Computed values

Q: What does a photovoltaic cell's simulation (drift-diffusion, with HSE06's gap and AMSET on r2SCAN's bands) give for orthorhombic CdSb2O5 [Pbca]?
A: The cell efficiency under the laser at 638 nm is 0.00 %.

Q: What does a photovoltaic cell's simulation (drift-diffusion, with HSE06's gap and AMSET on r2SCAN's bands) give for rhombohedral YIn3S6 [R3]?
A: The cell efficiency under the laser at 638 nm is 0.00 %.

Q: What does a photovoltaic cell's simulation (drift-diffusion, with G0W0's gap and AMSET on r2SCAN's bands) give for half-Heusler TiPtSn [F-43m] (light: 638, lifetime: 1, gap: G0W0, bands: semilocal)?
A: The cell efficiency under the laser at 638 nm is 14.85 %, the open-circuit voltage under the laser at 638 nm is 0.41 V, the short-circuit current per watt under the laser at 638 nm is 514 mA/W and the fill factor under the laser at 638 nm is 70 %.

Q: What does a photovoltaic cell's simulation (drift-diffusion, with HSE06's gap and AMSET on r2SCAN's bands) give for monoclinic CsY3Cu2Te6 [C2/m]?
A: The cell efficiency under the laser at 638 nm is 18.6 %, the fill factor under the laser at 638 nm is 71 %, the short-circuit current per watt under the laser at 638 nm is 491 mA/W and the open-circuit voltage under the laser at 638 nm is 0.54 V.

Q: What does a photovoltaic cell's simulation (drift-diffusion, with HSE06's gap and AMSET on r2SCAN's bands) give for monoclinic Ga2AlTe3 [C2/m]?
A: The cell efficiency under the laser at 638 nm is 28.54 %, the fill factor under the laser at 638 nm is 67 %, the short-circuit current per watt under the laser at 638 nm is 333 mA/W and the open-circuit voltage under the laser at 638 nm is 1.29 V.

Q: What does a photovoltaic cell's simulation (drift-diffusion, with HSE06's gap and AMSET on r2SCAN's bands) give for Ag2I3Cl [P-1]?
A: The cell efficiency under the laser at 638 nm is 35.7 %, the fill factor under the laser at 638 nm is 70 %, the short-circuit current per watt under the laser at 638 nm is 452 mA/W and the open-circuit voltage under the laser at 638 nm is 1.12 V.

Q: What does a photovoltaic cell's simulation (drift-diffusion, with HSE06's gap and AMSET on r2SCAN's bands) give for orthorhombic BiIn2Se4I [Pnma]?
A: The cell efficiency under the laser at 638 nm is 37.8 %, the fill factor under the laser at 638 nm is 71 %, the short-circuit current per watt under the laser at 638 nm is 435 mA/W and the open-circuit voltage under the laser at 638 nm is 1.22 V.